Calculated properties

Within DFT-PBE, pre-perovskite TiPbO₃ (I4/m, tetragonal) (+2% [001] uniaxial strain) is found to have a mean transverse normal strain of -0.884 %. Within DFT-PBEsol, ZrSi3O8 (C2/m) is found to have an E_form of -2.85 eV/atom. TaSbO₅ (Amm2, orthorhombic) was studied in DFT-PBE, where its effective mass of electrons equals 0.47 m_0. Within r²SCAN+D3(BJ), TiCs₄GeCl₁₂ (R3̄m, rhombohedral) (under 8 GPa) is found to have a mean atomic volume of 23.0 Å³ per atom. Within PBEsol+D3(BJ), B1 SrS (+1% [001] uniaxial strain) (remark: doubtful) is found to have an effective mass of electrons of 0.39 m_0. Within LAK, a two-dimensional (2D) nanosheet of Bi₅SbSe₉ (remark: doubtful) is found to have an electron affinity (EA) of 4.60 eV. Ni₃TiGeSi₃ (Pm, monoclinic) was studied in DFT-PBEsol, where its E_form equals -0.42 eV/atom. Within MACE-MPA-0 (machine-learned potential), ordered Ta₀.₅Nb₀.₅O₂ (Pmmm, orthorhombic) is found to have a compression modulus of 230 GPa. Sn₂AsBr (Amm2, orthorhombic) was studied in DFT (LDA) (remark: doubtful), where its mean density of states in a window of roughly ±0.2 eV centred on E_F equals 0.141 states/eV per atom. GaInO₃ (R3c, rhombohedral) ((0001) plane strained biaxially by +1.6%, remaining dimensions unchanged) was studied in PET-MAD-S 1.6 (machine-learned potential) (remark: without LO-TO splitting), where its maximum zone-center phonon frequency (no LO-TO splitting) equals 625 cm^-1. Ag₃Li₃I₅Br (P3m1, trigonal) was studied in SevenNet-l3i5 (machine-learned potential), where its softest optical mode frequency at q = 0 (negative if unstable) equals -25.85 cm^-1. Within SCAN, ordered Hf₀.₂Zr₀.₈O₂ (I4/mmm, tetragonal) (under biaxial strain of -1.5% in the (001) plane) is found to have a calculated smallest valence-to-conduction band gap at the same k-point of 4.136 eV. Al₄RhCo₃ (Im3̄m, cubic) (cell parameters taken from Ru₃RhAl₄) was studied in DFT-PBE, where its compression modulus equals 108 GPa. Within DFT-PBEsol, Zr2NbO6 (P-3m1) is found to have a mean density of states in a window of roughly ±0.2 eV centred on E_F of 0.665 states/eV per atom. Within DFT (r2SCAN), GaYN₂ (Cm, monoclinic) (remark: doubtful: it includes the strain energy of another functional's geometry) is found to have an E_form of -1.05 eV/atom. Within DFT-PBEsol, ordered In₀.₅Ga₀.₅Sb (P3m1, trigonal) (-1.2% [112̄0] uniaxial strain) is found to have a mean transverse normal strain of 0.317 %.